bare α-Al2O3(0001), surface Al atom (bonded to 3 O, and to F of the adsorbate; 0.5 Å above the adsorbate-free surface's top heavy atom) beside reacted HF (split into F (on Al) and H (on O)), coverage 0.73 per nm²; r2SCAN ΔSCF on r2SCAN+rVV10 geometries (remark: its lab check passed, but had no case like this; its calibration, in a metal, may not carry over; other products may be lower); Al 2p3/2 XPS peak position on a binding-energy scale zeroed at the adsorbate-free surface's vacuum level and calibrated with one measured line 78.59 eV